First-principles data

Compound  Space group  System  Method  Remark  Result
amorphous In-Ga-Zn-O (In:Ga:Zn = 2:1:2)  -  O atom (of a hydroxyl; neighbours Ga at 2.00 Å (which has 5 O), In at 2.13 Å (5 O), In at 2.47 Å (5 O); H at 1.000 Å; 1.0 Å from the defect) at interstitial H (charge +1; as a hydroxyl; nearest metals Zn at 2.5 Å, Ga at 2.5 Å, Zn at 2.5 Å, In at 2.7 Å and In at 2.7 Å), broadened by 1 eV, energy scale aligned to the experimental peak of ZnO  r2SCAN with half a core hole  such values missed their lab check; a learned potential made the glass; includes a lasting rearrangement of the glass  O K-edge absorption onset at a cross section of 0.25 Mb 533.07 eV; intensity-weighted mean energy of the O K-edge absorption (528–548 eV) 540.42 eV; O K-edge NEXAFS peak position (1st of 2) 537.3 eV; energy of the 2nd of 2 peaks in the O K-edge XANES 540.8 eV
amorphous In-Ga-Zn oxide (In:Ga:Zn = 5:1:6)  -  O atom (neighbours Zn at 1.88 Å (which has 3 O), Zn at 1.95 Å (5 O), Zn at 2.03 Å (4 O), In at 2.18 Å (5 O)), defect-free, quenched sample 5, 1 eV broadening, energy scale calibrated to ZnO's measured peak  r2SCAN with half a core hole  not checked against measurements; a learned potential made the glass  peak absorption cross section at the oxygen K edge (1st peak out of 4) 0.60 Mb; O K-edge absorption cross section at the 2nd of 4 peaks 0.96 Mb; photoabsorption cross-section σ at the 3rd of 4 O K-edge peaks 1.03 Mb; cross section at the 4th of 4 maxima in the O K-edge XANES 0.51 Mb
W_Ga-H complex near the a-Al2O3/a-InGa3Zn2O8 interface  -  a-InGa3Zn2O8 side of interface 1, d = 6.4 Å  HISS  one site in one model; includes a wider rearrangement of the stack; an unsure charge correction; not checked against measurements  detachment energy of hydrogen as a free atom, with the charge state staying at +3 3.74 eV; dissociation energy for release of a free H atom, E_F = E_VBM of a-InGa3Zn2O8 6.45 eV; binding energy of H relative to a free H atom (positive if bound), Fermi level at midgap of amorphous InGa3Zn2O8 4.55 eV; hydrogen binding energy (positive when bound, relative to the free atom) for E_F at the bottom of the conduction band of amorphous InGa3Zn2O8 2.90 eV
substitutional Sc at the Ni site 1.4 Å below the Al-terminated NiAl(100) surface  -  -  rev-vdW-DF2  this method missed its lab check on pure metals; the clean slab may be magnetic; metastable, as a structure with a displaced host atom lies lower  formation energy of substitutional Sc on the Ni site, referenced to solid Sc and ferromagnetic solid Ni 1.29 eV
Ni2Al3  P-3m1  rhenium diffusion by exchange with a vacancy, replacing aluminum, with an aluminum-site vacancy as its partner  optB86b-vdW on r2SCAN geometries  not checked against measurements; activation energies built on it missed their lab check  barrier to migration parallel to the (001) plane 1.40 eV; upper bound on the migration barrier for three-dimensional diffusion 1.67 eV; energy of the highest solute–vacancy exchange transition state above the lowest-energy solute–vacancy pair 1.40 eV
clean Ge(001)-2×1, strained by −3.0% in its plane  -  neutral Te atom on Ge's site, 1.20 nm² cell  r2SCAN+rVV10  this method missed its lab check; includes a rearrangement of the surface; may include the trapping of the dopant's carrier  surface-layer segregation energy, referenced to the ninth layer, negative if favourable -3.65 eV; ΔE_seg (L9 → L4, sub-dimer-row site), <0 favourable -1.18 eV
cubic diamond (C)  -  sulfur-vacancy complex, M_tot = 1 μ_B at q = -1, M_tot = 0 μ_B at q = -2  hybrid DFT (HSE06)  -  generalised configuration coordinate offset ΔQ between the -1 and -2 charge states 0.45 amu^½ Å; maximum atomic displacement between charge states -1 and -2 0.04 angstrom
monoclinic HfO2  P21/c  interstitial H next to interstitial O, net spin 1 μB at charge -2 and 0 μB at charge -3, in a metastable form at charge -2  HISS + one-dimensional multiphonon theory with HSE06 coupling  one charge is never the lowest (negative U); the pair isn't bound at some charges; such values missed their lab check badly, and real capture can be far faster  electron capture cross section by direct multiphonon emission at room temperature for the defect in charge state -2 7.9e-20 cm²